First-principles data

Q: What does r²SCAN+rVV10 give for the reaction C4H12NSi* + H2 → C4H13NSi + H* at a full inhibitor layer of bis(dimethylamino)dimethylsilane (bound by SiMe2(NMe2)2 + H* → SiC4H12N* + C2H7N; 2.1 per nm²) on amorphous SiO2 with 4.1 OH per nm² (1.45 nm² cell) (remark: one patch of a glass that a learned potential made; the slab has a lower form)?
A: The length of the new H-O bond in the product is 0.96 Å.